DFT results

r²SCAN+D3(BJ) run on Rb2Zn2OSe2 [C2/m, monoclinic] finished: softest optical mode frequency at q = 0 (negative if unstable) = 73.67 1/cm, relative permittivity ε_r (electronic contribution, averaged over directions) = 4.401, static refractive index n(0) averaged over directions = 2.098
r²SCAN run on MgCdO2 [R3m] finished: softest optical mode frequency at q = 0 (negative if unstable) = 88.01 1/cm
GGA-PBEsol run on ditungsten carbide (W2C) [I4/mcm, tetragonal] finished: softest optical mode frequency at q = 0 (negative if unstable) = 87.94 1/cm
MACE-MPA-0 (machine-learned potential) run on CaAuSi [P4/nmm] finished: softest optical mode frequency at q = 0 (negative if unstable) = 48.21 1/cm
MACE-MPA-0 (machine-learned potential) run on Nb7Pt [P4/mmm, tetragonal] finished: softest optical mode frequency at q = 0 (negative if unstable) = 71.17 1/cm
HSE run on Au3Cu5 [Cmmm, orthorhombic] finished: softest optical mode frequency at q = 0 (negative if unstable) = 66.31 1/cm
GGA-PBEsol run on HfScIn [P4/nmm, tetragonal] finished: softest optical mode frequency at q = 0 (negative if unstable) = 77.20 1/cm
MACE-MPA-0 (machine-learned potential) run on CaMgSeS [Amm2, orthorhombic], uniaxial [010] strain of -3.6% finished: softest optical mode frequency at q = 0 (negative if unstable) = -139.6 1/cm
optPBE-vdW run on CsCl-type KH [Pm-3m], -1.2% biaxial strain in the (001) plane finished: softest optical mode frequency at q = 0 (negative if unstable) = 428.9 1/cm
PET-OMat-S (machine-learned potential) run on MgLaScCd [F-43m, cubic] finished: softest optical mode frequency at q = 0 (negative if unstable) = 94.79 1/cm
r²SCAN run on Ti2TaMo3 [Cmmm, orthorhombic] finished: softest optical mode frequency at q = 0 (negative if unstable) = 119.4 1/cm
GGA-PBEsol run on Y2HfIn3 [P4/mmm] finished: softest optical mode frequency at q = 0 (negative if unstable) = 62.61 1/cm, e-ph resistivity at 300 K (I ∥ ab) = 24.12 uOhm cm, c-axis ρ_e-ph at 300 K = 63.48 uOhm cm, electron-phonon coupling strength λ = 0.358, electronic mean free path ℓ at 300 K = 5.939 nm
GGA-PBEsol run on CsVN2 [Fd-3m] finished: softest optical mode frequency at q = 0 (negative if unstable) = 81.45 1/cm
r²SCAN run on ordered Ga0.8Al0.2P0.2As0.8 [R3m, rhombohedral], (0001) biaxial strain, ε = -2.25% finished: softest optical mode frequency at q = 0 (negative if unstable) = 47.87 1/cm
GGA-PBEsol run on FeNi2HgN [P4/mmm], on the lattice of FeNi2ZnN finished: softest optical mode frequency at q = 0 (negative if unstable) = 144.9 1/cm
GGA-PBEsol run on AgZn2GaO4 [I-42m, tetragonal] finished: softest optical mode frequency at q = 0 (negative if unstable) = 55.73 1/cm
DFT-LDA run on Cu2ZrCl6 [R-3, rhombohedral] finished: softest optical mode frequency at q = 0 (negative if unstable) = 29.17 1/cm
r²SCAN run on ZnGa4P4S [R3m, rhombohedral], (11-20) biaxial strain, ε = +0.5% finished: softest optical mode frequency at q = 0 (negative if unstable) = 57.58 1/cm, relative permittivity ε_r (electronic contribution, averaged over directions) = 8.560, static refractive index n(0) averaged over directions = 2.926
GGA-PBEsol run on MgZrAuPd [F-43m, cubic] finished: softest optical mode frequency at q = 0 (negative if unstable) = 68.75 1/cm
HISS run on MgSO4 [I-4] finished: softest optical mode frequency at q = 0 (negative if unstable) = 71.12 1/cm
r²SCAN run on ordered In0.8Ga0.2As0.4P0.6 [R3m, rhombohedral] finished: softest optical mode frequency at q = 0 (negative if unstable) = 36.21 1/cm, lattice thermal conductivity perpendicular to the c axis at 300 K = 19.12 W m-1 K-1
r²SCAN run on In2S3 [C2/m] finished: softest optical mode frequency at q = 0 (negative if unstable) = 43.40 1/cm, relative permittivity ε_r (electronic contribution, averaged over directions) = 7.096, static refractive index n(0) averaged over directions = 2.664; vs expt.: In2S3 (I41/amd): electronic permittivity 6.5; In2S3 (γ, P-3m1): refractive index 2.84 (300 K, Sb-doped)
HSE run on Ca3Sc4O9 [R-3] finished: softest optical mode frequency at q = 0 (negative if unstable) = -218.6 1/cm
r²SCAN run on ordered Ga0.4In0.6As0.6Sb0.4 [Imm2, orthorhombic] finished: softest optical mode frequency at q = 0 (negative if unstable) = 33.78 1/cm
GGA-PBEsol run on ordered Mg0.5Zn0.5S0.75Te0.25 [R3m, rhombohedral] finished: softest optical mode frequency at q = 0 (negative if unstable) = 28.30 1/cm
PET-OMAD-S (machine-learned potential) run on Ge2Si3C3 [P3m1, trigonal], [11-20], [1-100] shear strain component = +3% finished: softest optical mode frequency at q = 0 (negative if unstable) = 95.05 1/cm
r²SCAN run on BaAg2Se2 [P-3m1, trigonal], in the unit cell of SrAg2Se2 finished: softest optical mode frequency at q = 0 (negative if unstable) = 47.12 1/cm
HISS run on Ba4MgSn [P4/mmm] finished: softest optical mode frequency at q = 0 (negative if unstable) = 24.74 1/cm
r²SCAN run on niobium digermanide (NbGe2) [Fddd, orthorhombic] finished: softest optical mode frequency at q = 0 (negative if unstable) = 106.5 1/cm
r²SCAN run on ordered CuTlSe1.5S0.5 [C2, monoclinic], at 4 GPa finished: softest optical mode frequency at q = 0 (negative if unstable) = 41.63 1/cm
r²SCAN run on Pb4CdSTe4 [R-3m, rhombohedral], at 6 GPa finished: softest optical mode frequency at q = 0 (negative if unstable) = 38.12 1/cm
PET-OMat-S+D3(BJ) (machine-learned potential) run on BAlAs2 [Pmm2], -1.5% biaxial strain in the (001) plane finished: softest optical mode frequency at q = 0 (negative if unstable) = 53.42 1/cm